## Tm5Al2O2 [Imma]
r²SCAN results
atomic volume: 21.4 Å3/atom

## MgHgSe2 [Pmn21, #31]
r²SCAN results
atomic volume: 27.8 Å3/atom